Calculated properties

Within r2SCAN, Ge₅La in Immm (remark: without LO-TO splitting) is found to have a highest phonon wavenumber at q = 0 (without LO–TO splitting) of 221 cm-1.